* F_O defect in amorphous InGaZnO₄, O site, original bond lengths Ga–O 1.85 Å, Zn–O 2.05 Å, In–O 2.16 and 2.55 Å, EF at the CBM, referenced to ½F₂ and ½O₂: HISS (remark: a learned potential made the glass; not checked against measurements; one site in one model) formation energy at charge +1 -0.52 eV, formation energy at charge -1 0.49 eV
* adsorbed WO on W(110): RPBE//rev-vdW-DF2 (remark: the same calculation in rev-vdW-DF2 missed its lab check) formation energy referenced to solid W and gas-phase H₂O and H₂ 0.19 eV
* atomic Ta adsorbed on N-terminated ε-TaN(10-11): rev-vdW-DF2 (remark: this method missed its lab check) formation energy referenced to solid Ta 1.60 eV
* an interstitial N2 molecule in amorphous In-Ga oxide (In:Ga = 1:5), at a site beside a void where it rests at charge 0 as an N2 molecule, with N bonded to no metal, and N bonded to no metal, Fermi level at the conduction band minimum, against N2 gas: r2SCAN (remark: a learned potential made the glass; not checked against measurements; without dispersion; one site in one model) formation energy at charge 0 0.54 eV
* Hf(N(CH3)2)3(NH3) adsorbed on Hf/N-terminated HfN(100): RPBE//rev-vdW-DF2 (remark: the same calculation in rev-vdW-DF2 missed its lab check; the program warned about an electronic state) formation energy taking Hf(s), CH₄(g), NH₃(g) and H₂(g) as the reference states 5.63 eV
* one N atom replacing one O atom in amorphous In-Zn oxide (In:Zn atomic ratio 2:1), O site, d(In–O) = 2.04, 2.05, 2.11 Å in the defect-free cell, EF = E_CBM, chemical potentials from ½N₂ and ½O₂: HSE06 (relaxed in HSE06) (remark: a learned potential made the glass; not checked against measurements, and a related check on crystals missed; one site in one model) formation energy at charge 0 4.75 eV, formation energy at charge -1 4.25 eV
* Co(PF₃)₃* on Co/Si-terminated CoSi(100): optB88-vdW//rev-vdW-DF2 (remark: the same calculation in rev-vdW-DF2 missed its lab check; some starts fell apart, so it may be short-lived) formation energy taking Co(s), HF(g), PH₃(g) and H₂(g) as the reference states -7.96 eV
* Ti(CH3)Cp2 adsorbed on Al-terminated Al3Ti(110): rev-vdW-DF2 (remark: this method missed its lab check) formation energy referenced to solid Ti and gas-phase CH₄ and H₂ 9.89 eV
* MoO(HCl)N/β-Mo₂N(001) (mixed Mo/N termination): rev-vdW-DF2 (remark: this method missed its lab check; some starts fell apart, so it may be short-lived) formation energy relative to Mo(s), HCl(g), NH₃(g), H₂O(g) and H₂(g) -0.92 eV
* interstitial molecular N₂ in amorphous In-Ga-Zn-O with In:Ga:Zn of 1:1:2, adjacent to a void, where the 0 charge state is an intact N₂ molecule with one N coordinated to no cation and the other to Zn at 2.31 Å, EF at the conduction band edge, with respect to gaseous N₂: r2SCAN (remark: a learned potential made the glass; not checked against measurements; without dispersion; one site in one model) formation energy at charge 0 0.54 eV
* F on O's site in amorphous In-Ga-Zn oxide (In:Ga:Zn = 3:2:1), at an O site originally bonded to Zn at 2.01 Å, In at 2.04 Å, In at 2.10 Å, Fermi level at the conduction band minimum, against ½F2 and ½O2: r2SCAN (remark: a learned potential made the glass; not checked against measurements; one site in one model; in a larger cell the conduction band may take its electrons) formation energy at charge -1 -0.08 eV
* Cl on O's site in amorphous In-Ga-Zn oxide (In:Ga:Zn = 2:1:2), at an O site originally bonded to Ga at 1.82 Å, In at 2.17 Å, In at 2.27 Å, In at 2.31 Å, Fermi level at the conduction band minimum, against ½Cl2 and ½O2: HISS (remark: a learned potential made the glass; not checked against measurements; one site in one model) formation energy at charge +1 2.87 eV, formation energy at charge -1 4.47 eV
* CH3C(C)CC(CH)CH2 adsorbed on Ru(10-15): rev-vdW-DF2 (remark: this method missed its lab check) E_f (vs. CH₄(g), H₂(g)) 5.74 eV
* vacant N site near the interface of Si₃N₄ on both polar faces of Al₀.₂₅Ga₀.₇₅N, Si₃N₄/Al₀.₂₅Ga₀.₇₅N interface #2 (N-polar, (000-1)), 1.4 Å on the amorphous Si₃N₄ side, bonded to 3 Si, EF at the valence-band top of Al₀.₂₅Ga₀.₇₅N, N₂ molecules as reference: r2SCAN (remark: one site in one model; not converged with the cell's size; not checked against measurements) formation energy of the defect with charge q = -1 5.26 eV
* one added water molecule (whole or as two hydroxyls) in amorphous In-Ga oxide (In:Ga = 1:1), at a site beside a void where it rests at charge 0 as two hydroxyls, with O bonded to In at 2.16 Å, In at 2.16 Å, Ga at 2.17 Å, and O bonded to Ga at 2.09 Å, In at 2.18 Å, Fermi level at the conduction band minimum, against water vapour: HSE06 (remark: a learned potential made the glass; not checked against measurements, and a related check on crystals missed; without dispersion; one site in one model) formation energy at charge 0 -0.72 eV
* adsorbed Rh(CH₃C(O)CC(CH₃)O) on RhAl(110) with mixed Al/Rh termination: RPBE//rev-vdW-DF2 (remark: the same calculation in rev-vdW-DF2 missed its lab check) formation energy taking Rh(s), CH₄(g), H₂O(g) and H₂(g) as the reference states 7.26 eV
* CCCC adspecies on the Si termination of NiSi₂(111): optB88-vdW//rev-vdW-DF2 (remark: the same calculation in rev-vdW-DF2 missed its lab check; the surface itself rearranges) E_f (vs. CH₄(g), H₂(g)) 8.60 eV
* CH₃N(C)CH₃* on Al/Ni-terminated NiAl(110): rev-vdW-DF2 (remark: this method missed its lab check) energy of formation from CH₄(g), NH₃(g) and H₂(g) 3.22 eV
* dmap adsorbed on Al-terminated θ-CuAl2(001) precovered with 10.9 O per nm², 1.46 nm² cell, dmap: 1-dimethylamino-2-propoxide: rev-vdW-DF2 (remark: this method missed its lab check on clean surfaces; the surface itself rearranges; the layer rearranges into a lower form than its reference; the layer has a lower arrangement that the search missed; may include a further rebuilding of the surface) formation energy w.r.t. CH₄(g) + H₂O(g) + NH₃(g) + H₂(g) 1.36 eV, adsorption energy relative to that on the clean surface (positive = destabilized) -0.71 eV
* SiH₂Cl adspecies on the Si termination of Mo₅Si₃(110): optB88-vdW//rev-vdW-DF2 (remark: the same calculation in rev-vdW-DF2 missed its lab check; some starts fell apart, so it may be short-lived) energy of formation from SiH₄(g), HCl(g) and H₂(g) -2.24 eV
* CoSi2 in Fm-3m, neutral Si vacancy, rich limits set by the pure elements or spontaneous vacancies, ignoring other compounds: r2SCAN (remark: not checked against measurements) defect formation energy (Co-rich) 1.73 eV, defect formation energy (Si-rich) 2.34 eV
* an O vacancy in amorphous Ga-Zn oxide (Ga:Zn = 1:2), mean over 9 sites with 1 Ga + 3 Zn around the O site, Fermi level at the conduction band minimum, against ½O2: HSE06 (remark: a learned potential made the glass; not checked against measurements) formation energy at charge +2 4.33 eV, formation energy at charge 0 3.64 eV
* CCHCHCHCC adsorbed on Ir(111) precovered with 5.8 O per nm², 1.03 nm² cell: r²SCAN+rVV10//rev-vdW-DF2 (remark: the same calculation in rev-vdW-DF2 missed its lab check on clean surfaces) E_f (vs. CH₄(g), H₂(g)) 8.01 eV, adsorption energy relative to that on the clean surface (positive = destabilized) 1.08 eV
* one added water molecule (whole or as two hydroxyls) in amorphous In-Zn oxide (In:Zn = 1:1), at a site beside a void where it rests at charge 0 as two hydroxyls, with O bonded to Zn at 1.91 Å, Zn at 2.03 Å, In at 2.34 Å, and O bonded to Zn at 1.97 Å, In at 2.23 Å, Zn at 2.29 Å, Fermi level at the conduction band minimum, against water vapour: HISS (remark: a learned potential made the glass; not checked against measurements, and a related check on crystals missed; without dispersion; one site in one model) formation energy at charge 0 -1.19 eV